DFT results

With r2SCAN+U+rVV10 fit to orders, we obtain for calcite-type FeBO3 (R-3c) (transition: Néel) a mean-field T_N from exchange constants fitted to magnetic orderings of 425 K, a θCW (fit to energies of magnetic configurations) of -475 K, a magnon bandwidth from energy mapping of 44 meV and a magnon velocity vm by energy-mapping analysis of 16.3 km/s.